1. Ti5MoFe6 (Immm), +3.6% uniaxial strain along [100]: SevenNet-0 (machine-learned potential) (remark: doubtful: it relaxed to a cell whose proportions differ from the given one's by over 8%) ΔE vs. the undeformed cell 6.993 meV per atom, uniaxial stress (+ tensile, − compressive) 5.647 GPa
2. Zn4TeSSe2 (Cm, No. 8), +1.2% strain applied along the [010] axis: Stillinger-Weber (force field) ΔE vs. the undeformed cell 1.116 meV per atom, uniaxial stress (+ tensile, − compressive) 1.266 GPa